gaseous NbF5(NMe3), name: pentafluoro(trimethylamine)niobium | ωB97X-D3(BJ) | widest angle at niobium between Nb–F and Nb–N bonds 176 deg